Within r²SCAN+rVV10, the reaction Y-O + H2O → Y-OH + H-O of one molecule with one Y-O bond in amorphous Y2Si2O7 (at one 2.32 Å bond picked for a low transition state, with the attacked Y bonded to 8 O, and the leaving O to 1 Si and 2 Y at angles of 100° and 163° to the bond, with the molecule beside it, before it reacts) (remark: a learned potential made the glass; other bonds change too) is found to have a Bader charge on the attacked Y atom of 2.33 e, a partial charge (Bader) on the leaving O of -1.56 e, a Bader charge q of the O from the incoming molecule of -1.36 e and an atoms-in-molecules (AIM) net charge of the transferred hydrogen of 0.67 e. The reaction Y-O + HF → Y-F + H-O of one molecule with one Y-O bond in amorphous phase of Y2O3 (at one 2.21 Å bond picked as typical, with the attacked Y bonded to 6 O, and the leaving O to 4 Y at angles of 94°, 106° and 132° to the bond, before the molecule comes) was studied in r²SCAN+rVV10 (remark: a learned potential made the glass), where its Bader charge on the attacked Y atom equals 2.18 e and its partial charge (Bader) on the leaving O equals -1.44 e.